DFT results

- 1T-PtSe₂, ultrathin sheet, 3L: rev-vdW-DF2 density of states within about 0.2 eV of the Fermi energy 0.209 states/eV per atom
- tetragonal Pd₂LaGe₂ (I4/mmm, tetragonal): DFT (PBE) density of states within about 0.2 eV of the Fermi energy 0.555 states/eV per atom
- ScHf2C3 (P-3m1), (10-10) surface, 8.5 Å film: DFT (PBEsol) (remark: doubtful) density of states within about 0.2 eV of the Fermi energy 0.308 states/eV per atom
- monoclinic AgAuNi₂ (C2/m, monoclinic), (010)-oriented surface, 8.3 Å thick film: DFT (r2SCAN) density of states within about 0.2 eV of the Fermi energy 0.747 states/eV per atom, spin polarization P close to the Fermi level -52.38 %, maximum spin magnetic moment on a single atom 0.880 μ_B
- monoclinic Al₄Ni₃ (C2/m, monoclinic): WC density of states within about 0.2 eV of the Fermi energy 0.508 states/eV per atom
- NbB₂, slab cut parallel to the (112̄0) plane, approximately 9 Å thick: LDA (VWN) density of states within about 0.2 eV of the Fermi energy 0.316 states/eV per atom
- L12 Ir₃Sc: DFT (r2SCAN) density of states within about 0.2 eV of the Fermi energy 0.960 states/eV per atom, mean Fermi velocity ⟨v_F⟩ 4.159 10⁵ m/s
- L10 NiFe (P4/mmm), (110) surface, 8.7 Å film: DFT (r2SCAN) density of states within about 0.2 eV of the Fermi energy 0.778 states/eV per atom, spin polarization P close to the Fermi level -64.71 %, maximum spin magnetic moment on a single atom 3.220 μ_B
- rhombohedral NiRu (R3̄m, rhombohedral), (112̄0)-oriented surface, 5.2 Å thick film: DFT (r2SCAN) density of states within about 0.2 eV of the Fermi energy 1.936 states/eV per atom
- fluorite-type NiSi₂, (111)-oriented surface, 12.6 Å thick film: DFT (r2SCAN) density of states within about 0.2 eV of the Fermi energy 0.293 states/eV per atom
- CoPdNi2 (C2/m), (010) surface, 5.2 Å film: DFT (PBE) density of states within about 0.2 eV of the Fermi energy 1.452 states/eV per atom, spin polarization P close to the Fermi level -82.85 %, maximum spin magnetic moment on a single atom 2.042 μ_B
- Sn₂CdNi, slab cut parallel to the (101̄0) plane, about 7 Å thick, orientation given in the ordered crystal's axes, with gallium in place of the outermost tin: DFT (PBEsol) density of states within about 0.2 eV of the Fermi energy 0.427 states/eV per atom
- cubic NiTaSi (F4̄3m, cubic), (110)-oriented surface, 7.9 Å thick film: WC density of states within about 0.2 eV of the Fermi energy 0.403 states/eV per atom
- simple cubic Ge, (001)-oriented surface, 13.5 Å thick film: DFT (PBE) density of states within about 0.2 eV of the Fermi energy 0.631 states/eV per atom
- hexagonal MoTiGe₂ (P6̄m2, hexagonal), (010)-oriented surface, 6.1 Å thick film: DFT (r2SCAN) density of states within about 0.2 eV of the Fermi energy 0.870 states/eV per atom
- Nb4CNS2 (P-3m1): AM05 density of states within about 0.2 eV of the Fermi energy 0.537 states/eV per atom
- monoclinic AlGaSb₂ (Cm, monoclinic), (010)-oriented surface, 11.0 Å thick film: DFT (PBEsol) density of states within about 0.2 eV of the Fermi energy 0.378 states/eV per atom
- orthorhombic ZnCuAgPt (Pmm2, orthorhombic), (110)-oriented surface, 11.2 Å thick film: DFT (PBEsol) density of states within about 0.2 eV of the Fermi energy 0.382 states/eV per atom
- orthorhombic Hf₂CN (Pmmn, orthorhombic): PW91 density of states within about 0.2 eV of the Fermi energy 0.190 states/eV per atom
- tetragonal MnVP (P4/nmm, tetragonal): DFT (PBEsol) density of states within about 0.2 eV of the Fermi energy 0.792 states/eV per atom, spin polarization P close to the Fermi level -27.35 %, maximum spin magnetic moment on a single atom 1.412 μ_B
- FeSb₂, slab cut parallel to the (001) plane, approximately 8 Å thick: AM05 density of states within about 0.2 eV of the Fermi energy 1.032 states/eV per atom, spin polarization P close to the Fermi level -42.86 %, maximum spin magnetic moment on a single atom 2.480 μ_B
- tetragonal ZrTiN₂ (P4/mmm, tetragonal), (110)-oriented surface, 11.0 Å thick film: r2SCAN+SOC density of states within about 0.2 eV of the Fermi energy 0.433 states/eV per atom
- cubic CdAuMg₂ (Fm3̄m, cubic), (110)-oriented surface, 7.1 Å thick film: RPBE density of states within about 0.2 eV of the Fermi energy 0.381 states/eV per atom
- AlRu, slab cut parallel to the (110) plane, approximately 12 Å thick, with Ti on the outermost Al sites: DFT (PBEsol) density of states within about 0.2 eV of the Fermi energy 0.625 states/eV per atom
- TaNbS2Se2 (C2/m), sheet, 1 layer: DFT (LDA) density of states within about 0.2 eV of the Fermi energy 0.526 states/eV per atom
- tetragonal GaSb (I4̄m2, tetragonal), (100)-oriented surface, 16.3 Å thick film: LDA (VWN) (remark: doubtful) density of states within about 0.2 eV of the Fermi energy 0.435 states/eV per atom
- hexagonal BiMn (P6₃/mmc, hexagonal): DFT (PBEsol) density of states within about 0.2 eV of the Fermi energy 0.493 states/eV per atom, mean Fermi velocity ⟨v_F⟩ 5.664 10⁵ m/s, spin polarization P close to the Fermi level 6.13 %, maximum spin magnetic moment on a single atom 3.287 μ_B; vs observed: ordered moment = 3.95 μB (NiAs type, for Mn, neutron diffraction)
- NiAs-type SnCu (P63/mmc), (10-10) surface, 7.1 Å film: DFT (PBEsol) density of states within about 0.2 eV of the Fermi energy 0.510 states/eV per atom
- ZrHfSi₂, slab cut parallel to the (001) plane, ≈12-Å-thick layer, indices in the ordered crystal's lattice basis: DFT (PBE) density of states within about 0.2 eV of the Fermi energy 0.598 states/eV per atom
- Ta, slab cut parallel to the (111) plane, approximately 10 Å thick, with Fe on the outermost Ta sites: DFT (r2SCAN) density of states within about 0.2 eV of the Fermi energy 1.277 states/eV per atom, spin polarization P close to the Fermi level 10.11 %, maximum spin magnetic moment on a single atom 2.641 μ_B
- monoclinic Mo₃Nb₂ (C2/m, monoclinic): DFT (PBE) density of states within about 0.2 eV of the Fermi energy 0.554 states/eV per atom
- orthorhombic InNi₂Sb (Pmn2₁, orthorhombic), (100)-oriented surface, 5.8 Å thick film: DFT (PBEsol) density of states within about 0.2 eV of the Fermi energy 0.648 states/eV per atom